Simulation summary

HF-loaded (1.0 per nm²) GaN(10-10) with one F bound to each top Ga and one H bound to each top N, 0.99 nm² cell
functional: r2SCAN+rVV10
vacuum level shift relative to the unmodified surface, referenced to the electrostatic potential deep in the slab: 0.07 eV

gas-phase ligand-exchange reaction ZrH<sub>2</sub>Cl<sub>2</sub> + AlH<sub>3</sub> → ZrH<sub>3</sub>Cl + AlH<sub>2</sub>Cl
functional: collision-limit rate theory on PW6B95-D3(BJ)//ωB97X-D3(BJ)
remark: not checked against measurements; no saddle was found, and the real rate may be far lower; the pair may be trapped as a complex
base-10 logarithm of an upper limit to the limiting high-pressure rate constant k<sub>∞</sub> in cm³ molecule⁻¹ s⁻¹ at 100 °C: -17.0
base-10 logarithm of an upper limit to the limiting high-pressure rate constant k<sub>∞</sub> in cm³ molecule⁻¹ s⁻¹ at 200 °C: -15.2
base-10 logarithm of an upper limit to the limiting high-pressure rate constant k<sub>∞</sub> in cm³ molecule⁻¹ s⁻¹ at 300 °C: -14.1
base-10 logarithm of an upper limit to the limiting high-pressure rate constant k<sub>∞</sub> in cm³ molecule⁻¹ s⁻¹ at 400 °C: -13.2

•Al≡N3 dangling bond with an added O, near the interface of Si<sub>3</sub>N<sub>4</sub> on polar-face Al<sub>0.25</sub>Ga<sub>0.75</sub>N, 0.7 Å into the Al0.25Ga0.75N from interface 1, the metal face, (0001), of Al0.25Ga0.75N against Si3N4
functional: HISS
remark: one site in one model; the site was built around H, so may be tight; a lower structure may be missing; the passivant also bonds to other atoms; the defect moves or rebonds away from this site; not checked against measurements
passivation energy referenced to molecular O<sub>2</sub> (negative = exothermic, E<sub>F</sub> at mid-gap of Al<sub>0.25</sub>Ga<sub>0.75</sub>N): -4.89 eV
passivation reaction energy (negative if exothermic) from H2O, releasing H2 (Fermi level at mid-gap of Al0.25Ga0.75N): -2.13 eV

alpha-quartz SiO<sub>2</sub>, boron–tin complex (B<sub>Si</sub>–Sn<sub>Si</sub>), in its lowest form at each charge
functional: DD-r2SCAN
remark: the supercell may bias an open shell's anisotropy; not checked against measurements
lowest eigenvalue of the elastic dipole tensor in charge state 0 (positive for lattice expansion): -4.8 eV
intermediate eigenvalue of the elastic dipole tensor in charge state 0 (positive for lattice expansion): 0.1 eV
maximum eigenvalue of the elastic dipole tensor P<sub>ij</sub> for q = 0 (positive = expansive): 4.1 eV

bixbyite Sc<sub>2</sub>O<sub>3</sub>, fluorine–vacancy complex (F<sub>O</sub>–Vac<sub>O</sub>), charge -1
functional: r2SCAN meta-GGA
remark: leaves out electrons in basins with no nucleus
Bader effective charge of an individual Sc atom at a distance of 1.4 Å from the defect center: 1.37 e
Bader effective charge of an individual O atom at a distance of 2.0 Å from the defect center: -1.42 e
Bader effective charge of an individual Sc atom at a distance of 2.8 Å from the defect center: 2.06 e
net Bader charge on a single Sc atom 2.9 Å from the defect centre, 3rd highest in value among 3 inequivalent sites there: 1.74 e
net Bader charge on a single Sc atom 2.9 Å from the defect centre, 2nd highest in value among 3 inequivalent sites there: 1.86 e
Sc Bader charge Q<sub>B</sub> (single atom, 2.9 Å from defect centre, max. value among 3 types there): 2.07 e

zinc-blende InAs (F-43m), bismuth dopant on an arsenic site (Bi<sub>As</sub>), neutral, 1e20 defects/cm³
functional: r2SCAN + T-matrix and Boltzmann transport
remark: this method missed its lab check; the host's gap nearly or wholly closes in this functional
κ<sub>lat</sub> at room temperature with the defects modeled as pure mass disorder: 15.3 W m-1 K-1
phonon thermal conductivity at room temperature with defect-induced force-constant changes but no mass difference: 19.4 W m-1 K-1

atomic H adsorbed on Rh(211) precovered with 3.7 Si per nm², 1.07 nm² cell
functional: RPBE//rev-vdW-DF2
remark: the same calculation in rev-vdW-DF2 missed its lab check on clean surfaces
E<sub>form</sub> (ref. H<sub>2</sub>(g)): -0.44 eV
adsorption energy penalty vs. the clean surface (positive = weaker binding): -0.01 eV

amorphous In-Ga-Zn oxide (In:Ga:Zn = 3:1:2), Zn atom (bonded to 4 O; 2.48 Å from the defect) at interstitial H (charge +1; as a hydroxyl; nearest metals Zn at 2.4 Å, Zn at 2.5 Å, Zn at 2.7 Å, Zn at 2.8 Å and Ga at 3.1 Å)
functional: LAK on r2SCAN geometries
remark: such values missed their lab check; a learned potential made the glass
⁶⁷Zn quadrupolar coupling constant C_Q: -35.2 MHz

wurtzite AlN (P6<sub>3</sub>mc), gallium–vacancy complex (Ga<sub>Al</sub>–Vac<sub>Al</sub>), charge -2, spin 1/2, about Cs symmetry, nucleus: Al with 4 N at 1.86 to 1.90 Å, 1.86 Å from the atom with the most spin, mean of 2 alike
functional: HSE06 hybrid DFT
remark: the isotropic part lacks core polarization
isotropic hyperfine parameter a for ²⁷Al: -29.1 MHz
²⁷Al dipolar hyperfine coupling b (A<sub>∥</sub> = a<sub>iso</sub> + 2b): 1.29 MHz

cubic GaP, titanium hopping between interstitial positions, path: the lowest for long-range travel, charge +1
functional: DFT (PBEsol)
remark: not checked against measurements
lowest principal value of the migration dipole tensor, P<sub>saddle</sub> − ⟨P<sub>ground</sub>⟩ with the ground state averaged over its orientations (positive when it dilates the lattice): 2.7 eV
ΔP<sub>2</sub> (ΔP<sub>1</sub> ≤ ΔP<sub>2</sub> ≤ ΔP<sub>3</sub>), principal values of the saddle-point elastic dipole minus the orientation-averaged ground-state dipole, positive = expansive: 6.7 eV
maximum eigenvalue of the elastic dipole difference P<sub>saddle</sub> − ⟨P<sub>gs</sub>⟩, with ⟨ ⟩ the average over orientations (positive = expansive): 8.6 eV

RuAl (Pm-3m), palladium diffusing by the vacancy mechanism, starting from Pd on Al's site and a vacancy of Al, whose lowest pair has Pd moved to Ru's site, rich limits set by the pure elements or spontaneous vacancies, ignoring other compounds
functional: RPBE on r2SCAN geometries
remark: the same calculation in r2SCAN missed its lab check; a structure wasn't relaxed in its final electronic state; a lower, disordered structure isn't counted; an upper bound; the vacancy wasn't relaxed in its final electronic state; diffusion in real samples may be far faster
diffusion activation energy at the equilibrium vacancy concentration under Ru-rich conditions: 4.81 eV
diffusion activation energy at the equilibrium vacancy concentration under Al-rich conditions: 6.08 eV

OsAl (Pm-3m), iron dopant on an osmium site (Fe<sub>Os</sub>), rich limits set by the pure elements or spontaneous vacancies, ignoring other compounds
functional: RPBE on r2SCAN geometries
remark: not checked against measurements
heat of solution of bulk iron at the Os-rich limit: 0.27 eV
heat of solution of bulk iron at the Al-rich limit: -0.45 eV

transition state of the gas-phase silylation Ir(Me-amd)(CO)2 + Si2H6 → Ir(SiH3)(CO)2 + SiH3N(C(CH3)(NCH3))(CH3), singlet path, step 2 of 2; Me-amd: N,N'-dimethylacetamidinate
functional: ωB97X-D3(BJ)
absolute frequency of the imaginary mode: 145 cm^-1
Ir–Si distance for the extra bond between the two reactants: 2.34 Å
Ir–Si Mayer BO (additional inter-reactant bond): 0.92
C–Si distance for the extra bond between the two reactants: 2.89 Å
C–Si Mayer BO (additional inter-reactant bond): 0.13
overall charge on the first reactant's atoms by Hirshfeld (stockholder) partitioning: 0.14 e

antipolar orthorhombic (Pbca) ZrO2 with La on 12.5% of the cation sites and compensating vacancies on 3.12% of the O sites, clamped to the polar phase's (001) plane at 0% biaxial strain, in its own lowest orientation, one quasi-random Zr28La4O62 cell
functional: HSE06 on r2SCAN+rVV10 geometries
remark: not checked against measurements; the polar phase is strongly distorted
top of the occupied states relative to that of the polar orthorhombic Pca2_1 film, anion-aligned: -0.03 eV
CBO with respect to the polar Pca21 film, aligned at the anions: -0.05 eV

amorphous In-Zn oxide (In:Zn = 5:1), O atom (neighbours In at 2.10 Å (which has 5 O), In at 2.12 Å (5 O), In at 2.30 Å (6 O), In at 2.31 Å (5 O); 2.43 Å from the defect) at an O vacancy (charge 0; the missing O was bonded to 4 In; nearest metals In at 1.9 Å, In at 2.3 Å, In at 2.5 Å, In at 2.7 Å and Zn at 3.1 Å), 1 eV broadening, energy scale calibrated to ZnO's measured peak
functional: LAK with a full core hole on r2SCAN geometries
remark: not checked against measurements; a learned potential made the glass; it may ionize in a larger cell
σ<sub>peak</sub> (O K-edge absorption, 1st of 3 peaks): 0.99 Mb
maximum cross-section σ<sub>max</sub> of O K-edge absorption peak 2 of 3: 0.80 Mb
oxygen K-edge X-ray absorption cross section at peak 3 of 3: 0.60 Mb

melt-quenched amorphous InGaZnO<sub>4</sub> (quench rate 3 K/ps), O atom (bonded to 3 In and 1 Ga; 3.97 Å from the defect) at interstitial H (charge -1; as H on metal; nearest metals In at 1.8 Å, Zn at 2.5 Å, Ga at 2.9 Å, In at 3.1 Å and Ga at 3.1 Å)
functional: LAK on r2SCAN geometries
remark: such values missed their lab check; a learned potential made the glass; usually not the lowest form at this charge; includes a lasting rearrangement of the glass
¹⁷O quadrupolar coupling constant C_Q: 2.15 MHz